crystal, symmetry, functional, net magnetic moment [μB per atom]
Ba6Hf5S16, I4/mmm, r²SCAN+rVV10, 0.00